Formula & Case & Theory & Remark & Fermi-referenced Mo 3d5/2 XPS binding energy calibrated to a single measured peak [eV] & Mo 3d5/2 relative binding energy (substrate line set to zero) [eV] & Mo 3d5/2 BE shift from the substrate line (initial-state part only) [eV] & Core-hole screening contribution to the Mo 3d5/2 BE shift relative to the substrate signal [eV] \\
\hline
clean Mo(110) surface & surface Mo atom (bonded to 10 Mo, and to Cl and Al of the adsorbate; 0.1 Å above the adsorbate-free surface's top heavy atom) beside reacted AlMe2Cl (split into C2H6Al (on Mo) and Cl (on Mo)), 0.89 nm⁻² coverage & r²SCAN ΔSCF on r²SCAN+rVV10 geometries & its lab check passed, but had no case like this; other products may be lower & 227.78 & -0.12 & -0.02 & -0.10 \\